Computed values

| compound | system | method | remark | log₁₀ of the uptake-rate ratio of TiN(100) to SiO₂ at 150 °C | log₁₀ of the uptake-rate ratio of TiN(100) to SiO₂ at 250 °C |
|---|---|---|---|---|---|
| bare TiN(100) versus amorphous SiO₂ with 4.1 OH per nm² | initial uptake of (2,4-dimethylpentadienyl)(ethylcyclopentadienyl)ruthenium after the inhibitor bis(dimethylamino)dimethylsilane (100 Pa; a layer with a one-molecule gap in each cell wherever it stays), precursor pressure of 10 Pa | transition-state theory on optB88-vdW//r2SCAN+rVV10 (no better than guessing on published processes) | r2SCAN+rVV10 missed its lab check on sticking probabilities; first steps on ideal surfaces, not a film's selectivity; one patch of a glass that a learned potential made; the slab has a lower form; this approach missed its lab check on selectivity; uptake on SiO2 is rough; uptake on TiN(100) is rough | -10.6 | -9.8 |